orthorhombic CuInHfSe4 [Imma]
functional: r²SCAN
mean Cu Bader volume: 16.0 Å³
mean In Bader volume: 16.6 Å³
mean Hf Bader volume: 13.4 Å³
mean Se Bader volume: 30.1 Å³

monoclinic Pd8Pt2Ge [C2/m]
functional: r²SCAN
mean Pd Bader volume: 14.6 Å³
mean Pt Bader volume: 16.7 Å³
mean Ge Bader volume: 13.1 Å³

rhombohedral Ti5Sn2N3 [R-3m]
functional: r²SCAN
mean Ti Bader volume: 9.6 Å³
mean Sn Bader volume: 24.8 Å³
mean N Bader volume: 11.9 Å³

MoPt3 [I4/mmm]
functional: r²SCAN
mean Mo Bader volume: 12.3 Å³
mean Pt Bader volume: 16.1 Å³

orthorhombic KU3O9 [Cmmm]
functional: r2SCAN+U
mean K Bader volume: 21.2 Å³
mean U Bader volume: 14.9 Å³
mean O Bader volume: 17.2 Å³

tetragonal NbPdPtAl [P4mm]
functional: r²SCAN
mean Nb Bader volume: 14.5 Å³
mean Pd Bader volume: 19.6 Å³
mean Pt Bader volume: 21.3 Å³
mean Al Bader volume: 5.1 Å³

hexagonal Y6IrTe2 [P-62m]
functional: r2SCAN+rVV10
mean Y Bader volume: 20.4 Å³
mean Ir Bader volume: 38.7 Å³
mean Te Bader volume: 39.6 Å³

CuZn2WO6 [P1]
functional: r2SCAN+U
mean Cu Bader volume: 9.8 Å³
mean Zn Bader volume: 9.5 Å³
mean W Bader volume: 8.6 Å³
mean O Bader volume: 12.0 Å³

triclinic PdTeIBr [P-1]
functional: r2SCAN+rVV10
mean Pd Bader volume: 18.7 Å³
mean Te Bader volume: 26.1 Å³
mean I Bader volume: 35.7 Å³
mean Br Bader volume: 35.3 Å³

monoclinic Li3Mg2PdO6 [C2/m]
functional: r²SCAN
mean Li Bader volume: 3.0 Å³
mean Mg Bader volume: 4.4 Å³
mean Pd Bader volume: 10.3 Å³
mean O Bader volume: 13.5 Å³

tetragonal Rh3PtIn4 [I4/mmm]
functional: r²SCAN
mean Rh Bader volume: 18.1 Å³
mean Pt Bader volume: 20.5 Å³
mean In Bader volume: 14.8 Å³

orthorhombic Sc8Fe2Ag [Imm2]
functional: r²SCAN
mean Sc Bader volume: 14.5 Å³
mean Fe Bader volume: 37.6 Å³
mean Ag Bader volume: 37.9 Å³